Calculated properties

[r²SCAN on r²SCAN+rVV10 geometries] substrate-free ZrO2 film with a thickness of 8 cation layers, cut parallel to the (100) plane of the polar Pca21 crystal, in-plane variable-cell relaxation, area A taken as cut, bare surfaces, polar axis ∥ [001] (remark: not checked against measurements): parent-crystal ΔE vs. bulk monoclinic (P21/c) = 50.0 meV per cation
[r²SCAN+rVV10] a free-standing (111) film of 8 cation layers cut from polar orthorhombic (Pca21) Hf0.5Zr0.5O2, polar axis c, Hf and Zr in alternate planes, bare (remark: not checked against measurements): parent-crystal ΔE vs. bulk monoclinic (P21/c) = 38.7 meV per cation, vacuum level of the positively polarized surface relative to the negatively polarized surface = -3.11 eV